Formula & Case & Theory & Remark & Result \\
\hline
the aqueous equilibrium C4H4O5²⁻ ⇌ C4H3O5³⁻ + H⁺ & ligand, in any protonation state: L-malate & ωB97M-V/SMD//B3LYP-D4 with no outer waters and a literature proton hydration energy & this method missed its lab check; the method's mean absolute error on like measurements is 3.0 log units & pK_a at 25 °C 26.8; ΔG°_rxn(25 °C) 153.2 kJ/mol \\
acid dissociation [W(OH)2(H2O)4]²⁺ ⇌ [W(OH)3(H2O)3]⁺ + H⁺ in water & - & LC-ωPBE-D3(BJ)/SMD//B3LYP-D4 with no outer waters and a literature proton hydration energy & the same calculation in ωB97M-V/SMD missed its lab check; the method's mean absolute error on like measurements is 4.1 log units & pK_a at 25 °C -1.8 \\
protolytic equilibrium [TiCl(OH)3(H2O)2] ⇌ [TiCl(OH)4(H2O)]⁻ + H⁺ in aqueous medium & - & PBE0-D3(BJ)/SMD//B3LYP-D4 with 12 explicit outer waters & the same calculation in ωB97M-V/SMD missed its lab check; the method's mean absolute error on like measurements is 2.2 log units & pK_a at 25 °C 3.9 \\
[VO(C2HO4)(OH)(H2O)2]⁺(aq) = [VO(C2O4)(OH)(H2O)2](aq) + H⁺(aq) & ligand, in any protonation state: oxalate & ωB97M-V/SMD//B3LYP-D4 with no outer waters and a literature proton hydration energy & this method missed its lab check; the method's mean absolute error on like measurements is 4.1 log units & pK_a at 25 °C -11.9; ΔG°_rxn(25 °C) -67.6 kJ/mol \\
reaction [Cu(NH3)(H2O)2]⁺ ⇌ [Cu(NH3)(OH)] + H2O + H⁺ in aqueous solution & - & PBE0-D3(BJ)/SMD//B3LYP-D4 with 12 explicit outer waters & the same calculation in ωB97M-V/SMD missed its lab check; the method's mean absolute error on like measurements is 2.2 log units & pK_a at 25 °C 4.5 \\
acid dissociation equilibrium C6H9NO6 ⇌ H⁺ + C6H8NO6⁻ in aqueous solution & ligand, in any protonation state: nitrilotriacetate & PBE0-D3(BJ)/SMD//B3LYP-D4 with no outer waters and a literature proton hydration energy & the same calculation in ωB97M-V/SMD missed its lab check; the method's mean absolute error on like measurements is 3.8 log units & pK_a at 25 °C 3.5 \\
protolytic equilibrium [Si(C2H3O2)2(OH)2(H2O)] ⇌ [Si(C2H3O2)2(OH)3]⁻ + H⁺ in aqueous medium & ligand, in any protonation state: acetate & ωB97M-V/SMD//B3LYP-D4 with 12 explicit outer waters & this method missed its lab check; the method's mean absolute error on like measurements is 1.6 log units & pK_a at 25 °C -2.8; ΔG°_rxn(25 °C) -16.1 kJ/mol \\
protolytic equilibrium [Au(OH)(H2O)] ⇌ [Au(OH)2]⁻ + H⁺ in aqueous medium & - & DLPNO-CCSD(T)/CBS//B3LYP-D4 plus ωB97M-V/SMD solvation with no outer waters and a literature proton hydration energy & the same calculation in ωB97M-V/SMD missed its lab check; the method's mean absolute error on like measurements is 4.4 log units & pK_a at 25 °C 7.8 \\
acid dissociation [Ru(NH3)2(H2O)4]²⁺ ⇌ [Ru(NH3)2(OH)(H2O)3]⁺ + H⁺ in water & - & r2SCAN-D4/SMD//B3LYP-D4 with no outer waters and a literature proton hydration energy & the same calculation in ωB97M-V/SMD missed its lab check; the method's mean absolute error on like measurements is 4.0 log units & pK_a at 25 °C 10.8 \\
the aqueous equilibrium HNO2 ⇌ NO2⁻ + H⁺ & ligand, in any protonation state: nitrite & ωB97M-V/SMD//B3LYP-D4 with 12 explicit outer waters plus a DLPNO-CCSD(T) correction found without them & the method's mean absolute error on like measurements is 1.0 log units & pK_a at 25 °C 2.7 \\
aqueous equilibrium C6H22N4⁴⁺ ⇌ C6H21N4³⁺ + H⁺ & ligand, in any protonation state: triethylenetetramine & ωB97M-V/SMD//B3LYP-D4 with no outer waters and a literature proton hydration energy & this method missed its lab check; the method's mean absolute error on like measurements is 3.0 log units & pK_a at 25 °C -0.9; ΔG°_rxn(25 °C) -5.2 kJ/mol \\
protolytic equilibrium [MoO(OH)3(H2O)] ⇌ [MoO(OH)4]⁻ + H⁺ in aqueous medium & - & ωB97M-V/SMD//B3LYP-D4 with 12 explicit outer waters & this method missed its lab check; the method's mean absolute error on like measurements is 1.6 log units & pK_a at 25 °C 4.3; ΔG°_rxn(25 °C) 24.8 kJ/mol \\
aqueous-phase dissociation according to [Cu(H2O)4]⁺ ⇄ H⁺ + [Cu(OH)(H2O)] + 2 H2O & - & LC-ωPBE-D3(BJ)/SMD//B3LYP-D4 with no outer waters and a literature proton hydration energy & the same calculation in ωB97M-V/SMD missed its lab check; the method's mean absolute error on like measurements is 4.1 log units & pK_a at 25 °C 6.9 \\
dissociation equilibrium [Zn(NH3)(H2O)5]²⁺ ⇄ H⁺ + [Zn(NH3)(OH)(H2O)3]⁺ + H2O in aqueous medium & - & LC-ωPBE-D3(BJ)/SMD//B3LYP-D4 with no outer waters and a literature proton hydration energy & the same calculation in ωB97M-V/SMD missed its lab check; the method's mean absolute error on like measurements is 4.1 log units & pK_a at 25 °C 8.3 \\
formation of [SbF2(OH)3]²⁻ and H⁺ from [SbF2(OH)2]⁻ and H2O in water & - & r2SCAN-D4/SMD//B3LYP-D4 with 12 explicit outer waters & the same calculation in ωB97M-V/SMD missed its lab check; the method's mean absolute error on like measurements is 2.6 log units; a species often fell apart among outer waters & pK_a at 25 °C 10.2 \\
[Ca(HO2)(H2O)6]⁺(aq) = [Ca(HO2)(OH)(H2O)5](aq) + H⁺(aq) & ligand, in any protonation state: peroxide & LC-ωPBE-D3(BJ)/SMD//B3LYP-D4 with no outer waters and a literature proton hydration energy & the same calculation in ωB97M-V/SMD missed its lab check; the method's mean absolute error on like measurements is 4.1 log units & pK_a at 25 °C 18.4 \\
acid dissociation [Fe(OH)(H2O)5]²⁺ ⇌ [Fe(OH)2(H2O)4]⁺ + H⁺ in water & - & LC-ωPBE-D3(BJ)/SMD//B3LYP-D4 with no outer waters and a literature proton hydration energy & the same calculation in ωB97M-V/SMD missed its lab check; the method's mean absolute error on like measurements is 4.1 log units & pK_a at 25 °C 2.3 \\
aqueous acid–base equilibrium [Ga(OH)3(H2O)2] ⇌ [Ga(OH)4]⁻ + H⁺ + H2O & - & ωB97M-V/C-PCM//B3LYP-D4 with no outer waters and a literature proton hydration energy & the same calculation in ωB97M-V/SMD missed its lab check & pK_a at 25 °C 1.2 \\
acid dissociation equilibrium C6H15NO3 ⇌ H⁺ + C6H14NO3⁻ in aqueous solution & ligand, in any protonation state: triethanolamine & r2SCAN-D4/SMD//B3LYP-D4 with 12 explicit outer waters & the method's mean absolute error on like measurements is 2.0 log units & pK_a at 25 °C 10.3 \\
aqueous-phase reaction Si(C2H3O2)(OH)3 + H2O → Si(C2H3O2)(OH)4⁻ + H⁺ & ligand, in any protonation state: acetate & ωB97M-V/SMD//B3LYP-D4 with 12 explicit outer waters & this method missed its lab check; the method's mean absolute error on like measurements is 1.6 log units & pK_a at 25 °C 7.3; ΔG°_rxn(25 °C) 41.7 kJ/mol \\
protolytic equilibrium [Sb(H3SiO4)(OH)2(H2O)] ⇌ [Sb(H2SiO4)(OH)2(H2O)]⁻ + H⁺ in aqueous medium & ligand, in any protonation state: silicate & r2SCAN-D4/SMD//B3LYP-D4 with 12 explicit outer waters & the same calculation in ωB97M-V/SMD missed its lab check; the method's mean absolute error on like measurements is 2.6 log units & pK_a at 25 °C 5.5 \\
acid–base equilibrium [CeCl(H2O)7]³⁺ ⇌ H⁺ + [CeCl(OH)(H2O)6]²⁺ in aqueous medium & - & PBE0-D3(BJ)/SMD//B3LYP-D4 with no outer waters and a literature proton hydration energy & the same calculation in ωB97M-V/SMD missed its lab check; the method's mean absolute error on like measurements is 4.1 log units & pK_a at 25 °C -6.6 \\
the aqueous equilibrium [AsCl(OH)2] ⇌ [AsOCl(OH)]⁻ + H⁺ & - & ωB97M-V/C-PCM//B3LYP-D4 with no outer waters and a literature proton hydration energy & the same calculation in ωB97M-V/SMD missed its lab check & pK_a at 25 °C 6.7 \\
protolytic equilibrium [TiO(C3H2O4)(H2O)3] ⇌ [Ti(C3H2O4)(OH)3(H2O)]⁻ + H⁺ in aqueous medium & ligand, in any protonation state: malonate & DLPNO-CCSD(T)/CBS//B3LYP-D4 plus ωB97M-V/SMD solvation with no outer waters and a literature proton hydration energy & the same calculation in ωB97M-V/SMD missed its lab check; the method's mean absolute error on like measurements is 4.4 log units & pK_a at 25 °C 8.8 \\